Simulation summary

With r2SCAN+rVV10, we obtain for the reaction Si-H + H2O → Si-OH + H2 of one molecule with one Si-H bond in silicon-rich hydrogenated amorphous silicon nitride (SiN:H) with 13% H (modelled as Si52N56H16) (at one 1.48 Å bond picked as typical, with the attacked Si bonded to 1 H and 3 N, and the leaving H to 1 Si, with the molecule beside it, before it reacts) (remark: the glass is a bond-switching model) a net Bader charge of the silicon atom under attack of 3.01 e, a QTAIM charge of the leaving H atom of -0.67 e, a Bader charge q of the O from the incoming molecule of -1.25 e and an atoms-in-molecules (AIM) net charge of the transferred hydrogen of 0.61 e.